Within r2SCAN with the gap of HSE06, with independent particles, Ag2ZnSiTe4 [I-42m] (gap: HSE06, wavelength: 270, period: 100, width: 30, height: 150) is found to have a film's refractive index n at 270 nm of 3.04 and a film's extinction coefficient k at 270 nm of 1.96.